{"compound": "wurtzite ZnO", "space_group": "P63mc", "system": "Ag on Zn's site, charge 0, spin 1/2, about C3v symmetry, nucleus: Zn with 4 O at 1.96 to 2.00 Å, 3.26 Å from the atom with the most spin, mean of 3 alike", "method": "r2SCAN on HSE06 geometries", "remark": "the isotropic part lacks core polarization", "isotropic part of the zinc-67 hyperfine coupling [MHz]": -7.22, "⁶⁷Zn anisotropic hyperfine constant b (A∥ = a + 2b) [MHz]": -0.93}